r2SCAN predicts that MnV2O5 (Cmcm, #63) (remark: without scattering by spins) has an aa component of the lattice thermal conductivity tensor at 300 K (BTE with r2SCAN force constants) of 9.23 W/(m·K), a phonon thermal conductivity along b at 300 K from r²SCAN Boltzmann transport calculations of 9.39 W/(m·K), a lattice thermal conductivity κL in the c direction at 300 K from the phonon BTE with the r2SCAN functional of 9.80 W/(m·K), a directionally averaged lattice thermal conductivity κl at 300 K for a monoisotopic composition (Peierls–Boltzmann equation, r2SCAN) of 9.48 W/(m·K) and a lattice thermal conductivity along the most conductive direction at 300 K (BTE, r2SCAN) of 9.80 W/(m·K).
r2SCAN+rVV10 gives BaIn4Se7 (Pmn21, #31) an aa component of the lattice thermal conductivity tensor at 300 K (BTE with r2SCAN force constants) of 0.34 W/(m·K), a phonon thermal conductivity along b at 300 K from r²SCAN Boltzmann transport calculations of 0.47 W/(m·K), a lattice thermal conductivity κL in the c direction at 300 K from the phonon BTE with the r2SCAN functional of 0.46 W/(m·K), a phonon MFP at 50% of cumulative κL at 300 K from the Boltzmann transport equation with r2SCAN of 6.1 nm, a directionally averaged lattice thermal conductivity κl at 300 K for a monoisotopic composition (Peierls–Boltzmann equation, r2SCAN) of 0.43 W/(m·K) and a Γ_4ph/Γ_total of heat-carrying phonons at 300 K (r2SCAN, BTE) of 21.4 %.
r2SCAN+rVV10 gives Zn2TeS (R3m) an aa component of the lattice thermal conductivity tensor at 300 K (BTE with r2SCAN force constants) of 10.82 W/(m·K), a phonon thermal conductivity along b at 300 K from r²SCAN Boltzmann transport calculations of 10.82 W/(m·K), a lattice thermal conductivity κL in the c direction at 300 K from the phonon BTE with the r2SCAN functional of 9.54 W/(m·K), a phonon MFP at 50% of cumulative κL at 300 K from the Boltzmann transport equation with r2SCAN of 99.6 nm, a directionally averaged lattice thermal conductivity κl at 300 K for a monoisotopic composition (Peierls–Boltzmann equation, r2SCAN) of 10.84 W/(m·K) and a Γ_4ph/Γ_total of heat-carrying phonons at 300 K (r2SCAN, BTE) of 16.0 %.
r2SCAN+rVV10 predicts that CuAu-I InAlAs2 has an aa component of the lattice thermal conductivity tensor at 300 K (BTE with r2SCAN force constants) of 27.00 W/(m·K), a phonon thermal conductivity along b at 300 K from r²SCAN Boltzmann transport calculations of 27.00 W/(m·K), a lattice thermal conductivity κL in the c direction at 300 K from the phonon BTE with the r2SCAN functional of 20.08 W/(m·K), a phonon MFP at 50% of cumulative κL at 300 K from the Boltzmann transport equation with r2SCAN of 201.8 nm, a directionally averaged lattice thermal conductivity κl at 300 K for a monoisotopic composition (Peierls–Boltzmann equation, r2SCAN) of 24.75 W/(m·K) and a Γ_4ph/Γ_total of heat-carrying phonons at 300 K (r2SCAN, BTE) of 13.8 %.
r2SCAN+rVV10 predicts that FeAsTe (P21/c) has an aa component of the lattice thermal conductivity tensor at 300 K (BTE with r2SCAN force constants) of 18.87 W/(m·K), a phonon thermal conductivity along b at 300 K from r²SCAN Boltzmann transport calculations of 20.02 W/(m·K), a lattice thermal conductivity κL in the c direction at 300 K from the phonon BTE with the r2SCAN functional of 20.88 W/(m·K), a phonon MFP at 50% of cumulative κL at 300 K from the Boltzmann transport equation with r2SCAN of 101.3 nm, a directionally averaged lattice thermal conductivity κl at 300 K for a monoisotopic composition (Peierls–Boltzmann equation, r2SCAN) of 20.20 W/(m·K) and a Γ_4ph/Γ_total of heat-carrying phonons at 300 K (r2SCAN, BTE) of 2.0 %.
r2SCAN predicts that ZnBe2Se3 (Cc, #9) has an aa component of the lattice thermal conductivity tensor at 300 K (BTE with r2SCAN force constants) of 20.08 W/(m·K), a phonon thermal conductivity along b at 300 K from r²SCAN Boltzmann transport calculations of 17.50 W/(m·K), a lattice thermal conductivity κL in the c direction at 300 K from the phonon BTE with the r2SCAN functional of 20.29 W/(m·K), a phonon MFP at 50% of cumulative κL at 300 K from the Boltzmann transport equation with r2SCAN of 200.6 nm, a directionally averaged lattice thermal conductivity κl at 300 K for a monoisotopic composition (Peierls–Boltzmann equation, r2SCAN) of 20.90 W/(m·K) and a Γ_4ph/Γ_total of heat-carrying phonons at 300 K (r2SCAN, BTE) of 6.3 %.
r2SCAN+rVV10 predicts that GaAlSb2 (I-42d, #122) has an aa component of the lattice thermal conductivity tensor at 300 K (BTE with r2SCAN force constants) of 42.77 W/(m·K), a phonon thermal conductivity along b at 300 K from r²SCAN Boltzmann transport calculations of 42.77 W/(m·K), a lattice thermal conductivity κL in the c direction at 300 K from the phonon BTE with the r2SCAN functional of 39.72 W/(m·K), a phonon MFP at 50% of cumulative κL at 300 K from the Boltzmann transport equation with r2SCAN of 1268.4 nm, a directionally averaged lattice thermal conductivity κl at 300 K for a monoisotopic composition (Peierls–Boltzmann equation, r2SCAN) of 42.64 W/(m·K) and a Γ_4ph/Γ_total of heat-carrying phonons at 300 K (r2SCAN, BTE) of 19.3 %.
r2SCAN+rVV10 gives CuGaTeS (Cc, #9) an aa component of the lattice thermal conductivity tensor at 300 K (BTE with r2SCAN force constants) of 8.79 W/(m·K), a phonon thermal conductivity along b at 300 K from r²SCAN Boltzmann transport calculations of 7.80 W/(m·K), a lattice thermal conductivity κL in the c direction at 300 K from the phonon BTE with the r2SCAN functional of 9.45 W/(m·K), a phonon MFP at 50% of cumulative κL at 300 K from the Boltzmann transport equation with r2SCAN of 156.1 nm, a directionally averaged lattice thermal conductivity κl at 300 K for a monoisotopic composition (Peierls–Boltzmann equation, r2SCAN) of 8.97 W/(m·K) and a Γ_4ph/Γ_total of heat-carrying phonons at 300 K (r2SCAN, BTE) of 12.0 %.